{"formula": "Ta3Ni4Sn4 (102)", "sg": "I-42m, No. 121", "xc": "RPBE", "DFT (RPBE) adsorption energy for Cl* [eV]": -2.06, "ΔE_ads(OH) at the RPBE level [eV]": -1.71, "RPBE adsorption energy difference ΔE_Cl − ΔE_OH [eV]": -0.35}